gaseous [V(OEt)4]2
functional: r²SCAN-D4//PBE0-D3(BJ)
remark: a ground state's spin is unsure
triplet → BS singlet spin-state energy ΔE: 0.6 kJ mol⁻¹

gaseous NbBr3
functional: ωB97M(2)//PBE0-D3(BJ)
triplet → BS singlet spin-state energy ΔE: 22.4 kJ mol⁻¹